Computed values

Sc2Ni4AlSi3 (P-4m2)
functional: vdW-DF-C09
mean density of states in a window of roughly ±0.2 eV centred on EF: 0.578 states/eV per atom

Ti5MoCo4 (P4/mmm), +0.75% biaxial strain in the (001) plane
functional: GGA-PBEsol
mean density of states in a window of roughly ±0.2 eV centred on EF: 1.018 states/eV per atom
elastic strain energy: 1.330 meV atom⁻¹
mean biaxial stress (tension positive): 2.561 GPa

Ba3Ga2O6 (I4/mmm)
functional: HSE
computed lowest direct bandgap: 2.923 eV
hole effective mass mh* harmonically averaged over directions: 1.182 m_0

HfZr5N6 (P-62m)
functional: SevenNet-0 (machine-learned potential)
compression modulus: 195 GPa

ZrNbSi2P2 (P4mm)
functional: GGA-PBEsol
mean density of states in a window of roughly ±0.2 eV centred on EF: 0.237 states/eV per atom
Hill shear modulus: 82.43 GPa
VRH Young's modulus: 211.1 GPa
C11: 294.9 GPa
C12: 82.27 GPa
C13: 86.60 GPa

MnTe3 (P21/m)
functional: r²SCAN+SOC
mean density of states in a window of roughly ±0.2 eV centred on EF: 0.494 states/eV per atom
maximum local spin moment: 3.384 μ_B
largest absolute orbital contribution to an atom's magnetic moment: 0.041 μ_B

TiAg (R-3m)
functional: GGA-PBEsol
density ρ: 7.851 g/cm³
average nearest-neighbour interatomic distance: 2.807 Å
lattice parameter a: 2.807 Å
c: 14.48 Å
shortest Ag nearest-neighbor distance: 2.807 Å

CaHgPH (R-3m)
functional: GGA-PBEsol
compression modulus: 58 GPa

CeNiAs2 (P4/nmm)
functional: PET-OMat-S (machine-learned potential)
wavenumber of the lowest-lying optical phonon at the Brillouin zone centre (negative if imaginary): 73.48 cm-1

RbKCu4Cl4I2 (Pm), +3% biaxial strain in the (100) plane
functional: GGA-PBEsol
conduction-band effective mass: 0.36 m_0

Zr2AlB (R-3m)
functional: MACE-MPA-0 (machine-learned potential)
mean atomic volume: 18 Å³ per atom

Rh2Au (P-3m1)
functional: r²SCAN
mean density of states in a window of roughly ±0.2 eV centred on EF: 1.266 states/eV per atom
mean Fermi velocity ⟨vF⟩: 3.723 10⁵ m/s

LiY2Cu2 (P4/mbm)
functional: r²SCAN
mean atomic volume: 21 Å³ per atom

Mg2GeO4 (C2/m)
functional: GGA-PBEsol
conduction-band effective mass: 0.32 m_0

CdZrSi2O7 (C2)
functional: HSE
strong-absorption edge at α = 10 × 10⁴ cm⁻¹: 6.545 eV
R(589 nm): 7.652 %
589 nm refractive index: 1.765
k at 589 nm: 0.000
193 nm refractive index: 2.262
k at 193 nm: 0.099

LuIn3C3 (P63/mmc)
functional: SG4
mean atomic volume: 16 Å³ per atom